Simulation summary

γ-InSe (R3m, #160), two-dimensional structure, 1 layer by HSE06+D3 → mean nearest-neighbour (NN) spacing 2.641 Å, thickness between the outermost atoms 5.303 Å, a-axis length 4.023 Å
Na2Li2SrP2 (R-3m), (11-20) surface, 8.8 Å film by HSE → mean nearest-neighbour (NN) spacing 2.654 Å, slab thickness between the outermost nuclei 7.168 Å, smallest interatomic separation 2.360 Å
Ru5AuGa6 (Immm), (001) surface, 12.7 Å film by r²SCAN → mean nearest-neighbour (NN) spacing 2.562 Å, slab thickness between the outermost nuclei 10.99 Å, smallest interatomic separation 2.498 Å
Mg4PtCu (100) surface (I422, #97), 12.8 Å film by r²SCAN → mean nearest-neighbour (NN) spacing 2.657 Å, slab thickness between the outermost nuclei 11.59 Å, smallest interatomic separation 2.605 Å